First-principles data

Crystal; Space group; Functional; Remark; Result
CsBi5S8; C2/m; r2SCAN+rVV10; without LO-TO splitting; ω_max(Γ) 295 cm-1
Sb(OH)2Br; Fmm2; the Bethe-Salpeter equation (on r2SCAN's bands); -; "lowest singlet exciton binding energy from the Bethe–Salpeter equation 1.150 eV; splitting between the lowest singlet and the lowest bright exciton 0.000 meV; energy difference ΔE between the first non-dark singlet state and the lowest singlet state 0.000 meV; total oscillator strength f_tot of the first bright exciton 10.72 per nm³; oscillator strength f of the lowest-energy bright exciton, maximized over light polarization 32.2 per nm³; energy of the lowest singlet exciton relative to the lowest triplet 302.9 meV"
Ca2La3Ge3; P63/mcm; r2SCAN+rVV10; -; formation enthalpy -0.84 eV/atom
KHf3Bi5; P6/mmm; r2SCAN+rVV10; -; "highest zone-centre vibrational wavenumber excluding the longitudinal-optical (LO) shift 186 cm-1; frequency of the lowest-lying optical mode 38 cm-1; vibrational frequency of potassium moving in phase with its own copies 53 cm-1"